First-principles data

- β-Ag2Te (space group P21/c): LDA average DOS within approximately ±0.4 eV of the Fermi level 0.142 states/eV per atom